At the r²SCAN level, ZrGe₂Si₃O₁₂ (P1, #1) (remark: doubtful: the cell and its end members may not have kept one structure) shows a GeSiO₄–ZrSiO₄ mixing energy (P2 endmembers as reference) of 2.359 meV/atom.